Calculated properties

MgZn3Se2Te2 [P3m1] by PBEsol (remark: without LO-TO splitting) => highest-frequency Γ mode without LO–TO splitting 304 cm⁻¹
GaAl2NP2 [P3m1], under biaxial strain of -1% in the (0001) plane by r2SCAN (remark: without LO-TO splitting) => highest-frequency Γ mode without LO–TO splitting 601 cm⁻¹
AuCuSc2Te4 [I-42m], with the lattice vectors of AuCuIn2Te4 by PET-OMAD-S+D3(BJ) (machine-learned potential) (remark: without LO-TO splitting) => highest-frequency Γ mode without LO–TO splitting 250 cm⁻¹
YSi2TaSe8 [I-4m2] by r2SCAN+D3(BJ) (remark: without LO-TO splitting) => highest-frequency Γ mode without LO–TO splitting 501 cm⁻¹
BaGe2Sn3 [P6/mmm] by SevenNet-0 (machine-learned potential) (remark: without LO-TO splitting) => highest-frequency Γ mode without LO–TO splitting 117 cm⁻¹
Sr2PtAu [P4/mmm] by PBEsol (remark: without LO-TO splitting) => highest-frequency Γ mode without LO–TO splitting 161 cm⁻¹
orthorhombic VIr by PET-OMat-S (machine-learned potential) (remark: without LO-TO splitting) => highest-frequency Γ mode without LO–TO splitting 310 cm⁻¹
Ta6Cd3Ag [Amm2] by PBEsol (remark: without LO-TO splitting) => highest-frequency Γ mode without LO–TO splitting 190 cm⁻¹